Task: estimate the r2SCAN result for an O atom (bonded to 1 Ga and 2 Zn; to 1 Ga and 3 Zn without the defect; 2.63 Å from the defect) at an O vacancy holding one H (charge -1; as H on metal; the missing O was bonded to 2 Ga and 2 Zn; nearest metals Zn at 1.3 Å, Zn at 1.6 Å, Ga at 2.3 Å, In at 2.8 Å and Ga at 3.2 Å) in melt-quenched amorphous InGaZnO<sub>4</sub> (quench rate 3 K/ps) (remark: not checked against measurements; a learned potential made the glass; it may ionize in a larger cell; metals trap two of the electrons, and in HSE06 such forms are almost never as stable as charge +1; without the cell's charged background, about 0.2 eV higher per unit of positive charge; with the core hole its sign may differ).
Answer: O 1s binding energy shift in the initial-state approximation, relative to the O mean in the pristine film -0.13 eV and initial-state O 1s core-level shift (CLS) from the same atom's binding energy in the pristine structure -0.48 eV

Q: What does r2SCAN give for an O atom (bonded to 4 In; 2.67 Å from the defect) at an O vacancy (charge 0; the missing O was bonded to 4 In; nearest metals In at 1.6 Å, In at 2.1 Å, In at 2.1 Å and In at 2.7 Å) in In<sub>2</sub>O<sub>3</sub> with an amorphous structure (remark: not checked against measurements; a learned potential made the glass; it may ionize in a larger cell; with the core hole its sign may differ)?
A: The O 1s binding energy shift in the initial-state approximation, relative to the O mean in the pristine film is -0.01 eV and the initial-state O 1s core-level shift (CLS) from the same atom's binding energy in the pristine structure is 0.09 eV.

Q: What does r2SCAN give for an O atom (bonded to 1 In and 3 Zn; 3.50 Å from the defect) at an O vacancy holding two H (charge 0; as two H on metals; the missing O was bonded to 2 In and 2 Zn; nearest metals In at 2.2 Å, In at 2.2 Å, Zn at 2.6 Å, Zn at 3.1 Å and In at 3.7 Å) in a-InGaZnO (In:Ga:Zn = 2:1:2) (remark: not checked against measurements; a learned potential made the glass; with the core hole its sign may differ)?
A: The O 1s binding energy shift in the initial-state approximation, relative to the O mean in the pristine film is 0.10 eV and the initial-state O 1s core-level shift (CLS) from the same atom's binding energy in the pristine structure is 0.28 eV.

Task: estimate the r2SCAN result for an O atom (neighbours Ga at 1.79 Å (which has 4 O), Ga at 1.79 Å (4 O), Zn at 2.39 Å (5 O); 2.58 Å from the defect) at an O vacancy holding one H (charge +1; as H on metal; the missing O was bonded to 1 Ga and 3 Zn; nearest metals Zn at 1.8 Å, Zn at 1.9 Å, Zn at 2.3 Å, Ga at 2.8 Å and Zn at 3.3 Å) in a-InGaZnO (In:Ga:Zn = 1:3:6) (remark: not checked against measurements; a learned potential made the glass; without the cell's charged background, about 0.2 eV higher per unit of positive charge; with the core hole its sign may differ).
Answer: O 1s binding energy shift in the initial-state approximation, relative to the O mean in the pristine film 0.20 eV and initial-state O 1s core-level shift (CLS) from the same atom's binding energy in the pristine structure 0.38 eV

Q: What does r2SCAN give for an O atom (bonded to 2 In and 1 Zn; to 2 In, 1 Ga and 1 Zn without the defect; 1.75 Å from the defect) at an O vacancy (charge 0; the missing O was bonded to 3 In and 1 Zn; nearest metals In at 1.7 Å, In at 1.9 Å, Zn at 2.2 Å, In at 2.7 Å and In at 3.5 Å) in a-InGaZnO (In:Ga:Zn = 5:1:3) (remark: not checked against measurements; a learned potential made the glass; with the core hole its sign may differ)?
A: The O 1s binding energy shift in the initial-state approximation, relative to the O mean in the pristine film is 0.09 eV and the initial-state O 1s core-level shift (CLS) from the same atom's binding energy in the pristine structure is 0.12 eV.

Task: estimate the r2SCAN result for an O atom (bonded to 2 In and 1 Ga; 3.48 Å from the defect) at interstitial H (charge +1; as a hydroxyl; nearest metals Zn at 2.6 Å, In at 2.6 Å, In at 2.6 Å, Zn at 3.0 Å and Ga at 3.0 Å) in a-InGaZnO (In:Ga:Zn = 2:1:1) (remark: not checked against measurements; a learned potential made the glass; without the cell's charged background, about 0.2 eV higher per unit of positive charge; with the core hole its sign may differ).
Answer: O 1s binding energy shift in the initial-state approximation, relative to the O mean in the pristine film 0.00 eV and initial-state O 1s core-level shift (CLS) from the same atom's binding energy in the pristine structure 0.03 eV

Q: What does r2SCAN give for an O atom (bonded to 2 In and 2 Zn; 2.87 Å from the defect) at an O vacancy holding one H (charge +1; as H on metal; the missing O was bonded to 1 In and 2 Zn; nearest metals Zn at 1.9 Å, In at 2.0 Å, Zn at 2.0 Å, In at 3.2 Å and Zn at 3.3 Å) in amorphous In-Zn mixed oxide with a molar In-to-Zn ratio of 1:2 (remark: not checked against measurements; a learned potential made the glass; without the cell's charged background, about 0.2 eV higher per unit of positive charge; with the core hole its sign may differ)?
A: The O 1s binding energy shift in the initial-state approximation, relative to the O mean in the pristine film is 0.28 eV and the initial-state O 1s core-level shift (CLS) from the same atom's binding energy in the pristine structure is 0.19 eV.

Task: estimate the r2SCAN result for an O atom (bonded to 3 In and 1 Zn; 3.77 Å from the defect) at an O vacancy holding two H (charge +2; as one H on metal and a hydroxyl; the missing O was bonded to 2 In and 1 Ga; nearest metals Ga at 1.8 Å, In at 2.2 Å, In at 2.4 Å, Ga at 3.4 Å and Zn at 3.5 Å) in a-InGaZnO (In:Ga:Zn = 3:1:2) (remark: not checked against measurements; a learned potential made the glass; without the cell's charged background, about 0.2 eV higher per unit of positive charge; with the core hole its sign may differ).
Answer: O 1s binding energy shift in the initial-state approximation, relative to the O mean in the pristine film -0.16 eV and initial-state O 1s core-level shift (CLS) from the same atom's binding energy in the pristine structure 0.07 eV

Task: estimate the r2SCAN result for an O atom (bonded to 1 In and 3 Zn; 3.54 Å from the defect) at interstitial H (charge +1; as a hydroxyl; nearest metals In at 2.6 Å, In at 2.6 Å, In at 2.7 Å, In at 2.8 Å and Zn at 3.5 Å) in a-InGaZnO (In:Ga:Zn = 5:1:6) (remark: not checked against measurements; a learned potential made the glass; includes a lasting rearrangement of the glass; without the cell's charged background, about 0.2 eV higher per unit of positive charge; with the core hole its sign may differ).
Answer: O 1s binding energy shift in the initial-state approximation, relative to the O mean in the pristine film 0.51 eV and initial-state O 1s core-level shift (CLS) from the same atom's binding energy in the pristine structure 0.01 eV

Q: What does r2SCAN give for an O atom (bonded to 4 In; 2.87 Å from the defect) at an O vacancy (charge +2; the missing O was bonded to 3 In and 1 Zn; nearest metals Zn at 2.1 Å, In at 2.4 Å, In at 2.7 Å, In at 2.8 Å and Ga at 3.2 Å) in a-InGaZnO (In:Ga:Zn = 4:1:1) (remark: not checked against measurements; a learned potential made the glass; includes a lasting rearrangement of the glass; without the cell's charged background, about 0.2 eV higher per unit of positive charge; with the core hole its sign may differ)?
A: The O 1s binding energy shift in the initial-state approximation, relative to the O mean in the pristine film is -0.04 eV and the initial-state O 1s core-level shift (CLS) from the same atom's binding energy in the pristine structure is 0.19 eV.

Q: What does r2SCAN give for an O atom (bonded to 3 Ga; 3.21 Å from the defect) at interstitial H (charge +1; as a hydroxyl; nearest metals Ga at 2.4 Å, Ga at 2.4 Å, Ga at 2.7 Å, Ga at 2.8 Å and Ga at 3.0 Å) in amorphous In-Ga mixed oxide with a molar In-to-Ga ratio of 1:2 (remark: not checked against measurements; a learned potential made the glass; includes a lasting rearrangement of the glass; without the cell's charged background, about 0.2 eV higher per unit of positive charge; with the core hole its sign may differ)?
A: The O 1s binding energy shift in the initial-state approximation, relative to the O mean in the pristine film is 0.30 eV and the initial-state O 1s core-level shift (CLS) from the same atom's binding energy in the pristine structure is 0.05 eV.

Task: estimate the r2SCAN result for an O atom (bonded to 4 In and 1 Ga; 2.96 Å from the defect) at interstitial H (charge -1; as H on metal; nearest metals Ga at 1.6 Å, In at 1.8 Å, Ga at 3.3 Å, In at 3.3 Å and In at 3.5 Å) in amorphous In-Ga mixed oxide with a molar In-to-Ga ratio of 1:1 (remark: not checked against measurements; a learned potential made the glass; usually not the lowest form at this charge; includes a lasting rearrangement of the glass; without the cell's charged background, about 0.2 eV higher per unit of positive charge; with the core hole its sign may differ).
Answer: O 1s binding energy shift in the initial-state approximation, relative to the O mean in the pristine film -0.42 eV and initial-state O 1s core-level shift (CLS) from the same atom's binding energy in the pristine structure -0.10 eV

Task: estimate the r2SCAN result for an O atom (bonded to 2 In and 1 Zn; 2.62 Å from the defect) at interstitial H (charge -1; as a hydroxyl; nearest metals Zn at 2.5 Å, In at 2.6 Å, In at 2.8 Å, In at 2.9 Å and In at 2.9 Å) in amorphous In-Zn mixed oxide with a molar In-to-Zn ratio of 5:1 (remark: not checked against measurements; a learned potential made the glass; it may ionize in a larger cell; metals trap two of the electrons, and in HSE06 such forms are almost never as stable as charge +1; includes a lasting rearrangement of the glass; without the cell's charged background, about 0.2 eV higher per unit of positive charge; with the core hole its sign may differ).
Answer: O 1s binding energy shift in the initial-state approximation, relative to the O mean in the pristine film -0.15 eV and initial-state O 1s core-level shift (CLS) from the same atom's binding energy in the pristine structure 0.05 eV

Task: estimate the r2SCAN result for an O atom (bonded to 4 Zn; 2.91 Å from the defect) at an O vacancy holding one H (charge +1; as H on metal; the missing O was bonded to 4 Zn; nearest metals Zn at 1.8 Å, Zn at 1.9 Å, Zn at 1.9 Å, Zn at 2.7 Å and Ga at 3.8 Å) in amorphous Ga-Zn mixed oxide with a molar Ga-to-Zn ratio of 1:5 (remark: not checked against measurements; a learned potential made the glass; without the cell's charged background, about 0.2 eV higher per unit of positive charge; with the core hole its sign may differ).
Answer: O 1s binding energy shift in the initial-state approximation, relative to the O mean in the pristine film 0.32 eV and initial-state O 1s core-level shift (CLS) from the same atom's binding energy in the pristine structure 0.15 eV

Q: What does r2SCAN give for an O atom (bonded to 3 In; 3.08 Å from the defect) at an O vacancy (charge 0; the missing O was bonded to 3 In; nearest metals In at 1.8 Å, In at 1.8 Å, In at 3.0 Å, In at 3.2 Å and In at 3.5 Å) in a-InGaZnO (In:Ga:Zn = 10:1:1) (remark: not checked against measurements; a learned potential made the glass; with the core hole its sign may differ)?
A: The O 1s binding energy shift in the initial-state approximation, relative to the O mean in the pristine film is -0.21 eV and the initial-state O 1s core-level shift (CLS) from the same atom's binding energy in the pristine structure is -0.19 eV.

Q: What does r2SCAN give for an O atom (bonded to 2 In, 1 Ga and 1 Zn; 3.50 Å from the defect) at an O vacancy (charge +2; the missing O was bonded to 2 In, 1 Ga and 1 Zn; nearest metals Zn at 1.8 Å, Ga at 2.5 Å, In at 2.6 Å, In at 2.7 Å and Zn at 3.5 Å) in a-InGaZnO (In:Ga:Zn = 4:2:3) (remark: not checked against measurements; a learned potential made the glass; the structure isn't a minimum in HSE06; without the cell's charged background, about 0.2 eV higher per unit of positive charge; with the core hole its sign may differ)?
A: The O 1s binding energy shift in the initial-state approximation, relative to the O mean in the pristine film is 0.03 eV and the initial-state O 1s core-level shift (CLS) from the same atom's binding energy in the pristine structure is -0.23 eV.

Task: estimate the r2SCAN result for an O atom (bonded to 1 In, 1 Ga and 1 Zn; 3.20 Å from the defect) at an O vacancy (charge +2; the missing O was bonded to 2 In and 1 Ga; nearest metals Ga at 2.2 Å, In at 2.5 Å, In at 2.6 Å, Ga at 3.1 Å and In at 3.4 Å) in a-InGaZnO (In:Ga:Zn = 1:4:1) (remark: not checked against measurements; a learned potential made the glass; without the cell's charged background, about 0.2 eV higher per unit of positive charge; with the core hole its sign may differ).
Answer: O 1s binding energy shift in the initial-state approximation, relative to the O mean in the pristine film 0.34 eV and initial-state O 1s core-level shift (CLS) from the same atom's binding energy in the pristine structure 0.65 eV

Q: What does r2SCAN give for an O atom (bonded to 2 In and 1 Ga; 3.66 Å from the defect) at interstitial H (charge -1; as H on metal; nearest metals In at 1.9 Å, In at 2.0 Å, Ga at 2.6 Å, Ga at 3.1 Å and In at 3.1 Å) in a-InGaZnO (In:Ga:Zn = 2:2:1) (remark: not checked against measurements; a learned potential made the glass; usually not the lowest form at this charge; without the cell's charged background, about 0.2 eV higher per unit of positive charge; with the core hole its sign may differ)?
A: The O 1s binding energy shift in the initial-state approximation, relative to the O mean in the pristine film is -0.39 eV and the initial-state O 1s core-level shift (CLS) from the same atom's binding energy in the pristine structure is -0.17 eV.

Task: estimate the r2SCAN result for an O atom (of a hydroxyl; neighbours Zn at 2.00 Å (which has 5 O), Zn at 2.00 Å (4 O), Zn at 2.02 Å (4 O); H at 1.022 Å; 1.02 Å from the defect) at interstitial H (charge +1; as a hydroxyl; nearest metals Zn at 2.4 Å, Zn at 2.4 Å, Zn at 2.4 Å, Zn at 2.5 Å and Zn at 2.5 Å) in amorphous In-Zn mixed oxide with a molar In-to-Zn ratio of 1:5 (remark: not checked against measurements; a learned potential made the glass; without the cell's charged background, about 0.2 eV higher per unit of positive charge; with the core hole its sign may differ).
Answer: O 1s binding energy shift in the initial-state approximation, relative to the O mean in the pristine film 0.71 eV and initial-state O 1s core-level shift (CLS) from the same atom's binding energy in the pristine structure 0.86 eV

Q: What does r2SCAN give for an O atom (bonded to 1 In and 3 Zn; 3.55 Å from the defect) at interstitial H (charge +1; as a hydroxyl; nearest metals Zn at 2.3 Å, Zn at 2.4 Å, Ga at 2.5 Å, In at 2.9 Å and In at 2.9 Å) in amorphous In-Ga-Zn oxide (In:Ga:Zn = 2:1:3) (remark: not checked against measurements; a learned potential made the glass; without the cell's charged background, about 0.2 eV higher per unit of positive charge; with the core hole its sign may differ)?
A: The O 1s binding energy shift in the initial-state approximation, relative to the O mean in the pristine film is -0.12 eV and the initial-state O 1s core-level shift (CLS) from the same atom's binding energy in the pristine structure is -0.10 eV.

Q: What does r2SCAN give for an O atom (bonded to 1 In, 1 Ga and 2 Zn; 2.97 Å from the defect) at interstitial H (charge -1; as H on metal; nearest metals In at 1.8 Å, Zn at 2.0 Å, In at 2.8 Å, Ga at 2.9 Å and Zn at 3.2 Å) in a-InGaZnO (In:Ga:Zn = 1:3:2) (remark: not checked against measurements; a learned potential made the glass; usually not the lowest form at this charge; without the cell's charged background, about 0.2 eV higher per unit of positive charge; with the core hole its sign may differ)?
A: The O 1s binding energy shift in the initial-state approximation, relative to the O mean in the pristine film is -0.06 eV and the initial-state O 1s core-level shift (CLS) from the same atom's binding energy in the pristine structure is -0.32 eV.

Task: estimate the r2SCAN result for an O atom (bonded to 1 Ga and 3 Zn; 3.81 Å from the defect) at interstitial H (charge -1; as H on metal; nearest metals Ga at 1.6 Å, Ga at 2.4 Å, Ga at 2.9 Å, Ga at 3.0 Å and Zn at 3.1 Å) in amorphous Ga-Zn mixed oxide with a molar Ga-to-Zn ratio of 5:1 (remark: not checked against measurements; a learned potential made the glass; usually not the lowest form at this charge; without the cell's charged background, about 0.2 eV higher per unit of positive charge; with the core hole its sign may differ).
Answer: O 1s binding energy shift in the initial-state approximation, relative to the O mean in the pristine film 0.11 eV and initial-state O 1s core-level shift (CLS) from the same atom's binding energy in the pristine structure 0.02 eV

Task: estimate the r2SCAN result for an O atom (bonded to 3 In and 1 Ga; 2.98 Å from the defect) at an O vacancy holding two H (charge 0; as two H on metals; the missing O was bonded to 4 In; nearest metals In at 2.1 Å, In at 2.2 Å, In at 2.6 Å, In at 2.6 Å and In at 3.5 Å) in amorphous In-Ga mixed oxide with a molar In-to-Ga ratio of 2:1 (remark: not checked against measurements; a learned potential made the glass; with the core hole its sign may differ).
Answer: O 1s binding energy shift in the initial-state approximation, relative to the O mean in the pristine film 0.14 eV and initial-state O 1s core-level shift (CLS) from the same atom's binding energy in the pristine structure 0.04 eV

Task: estimate the r2SCAN result for an O atom (bonded to 1 In and 3 Zn; 3.35 Å from the defect) at an O vacancy (charge 0; the missing O was bonded to 1 In and 3 Zn; nearest metals Zn at 1.6 Å, Zn at 1.8 Å, In at 1.9 Å, Zn at 3.1 Å and Zn at 3.2 Å) in amorphous In-Zn oxide (In:Zn = 1:3) (remark: not checked against measurements; a learned potential made the glass; it may ionize in a larger cell; with the core hole its sign may differ).
Answer: O 1s binding energy shift in the initial-state approximation, relative to the O mean in the pristine film 0.24 eV and initial-state O 1s core-level shift (CLS) from the same atom's binding energy in the pristine structure -0.05 eV